Calculated properties

LaNiCuGa (R3m) by r²SCAN -> unscreened Drude plasma energy 4.53 eV, minimum Drude plasma frequency over polarization directions 2.95 eV, energy of the lowest-lying plasmon 12.54 eV, plasmonic figure of merit −ε′/ε″ at 633 nm 0.36, α_s (opaque sample) 39 %, luminous transmittance of a 10 nm thick film 33 %
trigonal MgAg2In2 (P-3m1, no. 164) by r²SCAN -> unscreened Drude plasma energy 5.74 eV, minimum Drude plasma frequency over polarization directions 5.44 eV, energy of the lowest-lying plasmon 10.19 eV, plasmonic figure of merit −ε′/ε″ at 633 nm 0.02, α_s (opaque sample) 35 %, luminous transmittance of a 10 nm thick film 10 %
Zr6Ga2B (P-62m) by r²SCAN -> unscreened Drude plasma energy 3.20 eV, minimum Drude plasma frequency over polarization directions 2.12 eV, energy of the lowest-lying plasmon 16.95 eV, plasmonic figure of merit −ε′/ε″ at 633 nm 0.19, α_s (opaque sample) 45 %, luminous transmittance of a 10 nm thick film 29 %
cubic MnCoRuSn (F-43m, no. 216) by r²SCAN -> unscreened Drude plasma energy 3.75 eV, energy of the lowest-lying plasmon 19.76 eV, α_s (opaque sample) 48 %, luminous transmittance of a 10 nm thick film 21 %, interband ε_2 averaged over 800–2500 nm 18
rhombohedral Ca4AgZn3 (R-3m, no. 166) by r²SCAN -> unscreened Drude plasma energy 5.19 eV, energy of the lowest-lying plasmon 7.24 eV, plasmonic figure of merit −ε′/ε″ at 633 nm 0.72, α_s (opaque sample) 28 %, luminous transmittance of a 10 nm thick film 48 %, width of the energy range where the principal components of Re ε differ in sign 0.00 eV
Heusler ScNi2Al by r²SCAN -> unscreened Drude plasma energy 5.41 eV, energy of the lowest-lying plasmon 15.53 eV, α_s (opaque sample) 41 %, luminous transmittance of a 10 nm thick film 37 %, interband ε_2 averaged over 800–2500 nm 27
MgNi3As2 (C2/m) by r²SCAN -> unscreened Drude plasma energy 3.76 eV, minimum Drude plasma frequency over polarization directions 2.82 eV, energy of the lowest-lying plasmon 18.14 eV, plasmonic figure of merit −ε′/ε″ at 633 nm 0.10, α_s (opaque sample) 42 %, luminous transmittance of a 10 nm thick film 30 %
U2Ru2Sn (P4/mbm) by r²SCAN -> unscreened Drude plasma energy 2.79 eV, minimum Drude plasma frequency over polarization directions 2.68 eV, energy of the lowest-lying plasmon 16.01 eV, α_s (opaque sample) 38 %, luminous transmittance of a 10 nm thick film 14 %, width of the energy range where the principal components of Re ε differ in sign 0.00 eV
Sr3Ni4P4 (Immm) by r²SCAN -> unscreened Drude plasma energy 3.17 eV, minimum Drude plasma frequency over polarization directions 2.51 eV, energy of the lowest-lying plasmon 15.28 eV, plasmonic figure of merit −ε′/ε″ at 633 nm 0.00, α_s (opaque sample) 53 %, luminous transmittance of a 10 nm thick film 44 %
tetragonal Nb6RuPd (I4/mmm, no. 139) by r²SCAN -> unscreened Drude plasma energy 4.23 eV, minimum Drude plasma frequency over polarization directions 3.43 eV, energy of the lowest-lying plasmon 11.42 eV, plasmonic figure of merit −ε′/ε″ at 633 nm 0.37, α_s (opaque sample) 31 %, luminous transmittance of a 10 nm thick film 14 %
orthorhombic LaIr (Cmcm, no. 63) by r²SCAN -> unscreened Drude plasma energy 2.13 eV, minimum Drude plasma frequency over polarization directions 1.48 eV, energy of the lowest-lying plasmon 10.89 eV, α_s (opaque sample) 39 %, luminous transmittance of a 10 nm thick film 14 %, width of the energy range where the principal components of Re ε differ in sign 0.00 eV
tetragonal Ca2PdPt4Sb3 (P-4m2, no. 115) by r²SCAN -> unscreened Drude plasma energy 4.11 eV, minimum Drude plasma frequency over polarization directions 2.70 eV, energy of the lowest-lying plasmon 13.63 eV, plasmonic figure of merit −ε′/ε″ at 633 nm 0.33, α_s (opaque sample) 44 %, luminous transmittance of a 10 nm thick film 38 %
Sc2AgAu2 (P4/mbm) by r²SCAN -> unscreened Drude plasma energy 4.11 eV, minimum Drude plasma frequency over polarization directions 3.76 eV, energy of the lowest-lying plasmon 4.88 eV, spectral width of the transmission window above the plasmon 0.00 eV, plasmonic figure of merit −ε′/ε″ at 633 nm 0.38, α_s (opaque sample) 40 %
tetragonal BaCuSn3 (I4mm, no. 107) by r²SCAN -> unscreened Drude plasma energy 4.71 eV, minimum Drude plasma frequency over polarization directions 2.14 eV, energy of the lowest-lying plasmon 11.66 eV, plasmonic figure of merit −ε′/ε″ at 633 nm 0.12, α_s (opaque sample) 38 %, luminous transmittance of a 10 nm thick film 21 %
cubic TiCoRuZn (F-43m, no. 216) by r²SCAN -> unscreened Drude plasma energy 3.23 eV, energy of the lowest-lying plasmon 15.33 eV, α_s (opaque sample) 42 %, luminous transmittance of a 10 nm thick film 18 %, interband ε_2 averaged over 800–2500 nm 41
V3ZnN (Cmcm) by r²SCAN -> unscreened Drude plasma energy 2.04 eV, minimum Drude plasma frequency over polarization directions 1.22 eV, energy of the lowest-lying plasmon 18.16 eV, α_s (opaque sample) 41 %, luminous transmittance of a 10 nm thick film 19 %, width of the energy range where the principal components of Re ε differ in sign 0.00 eV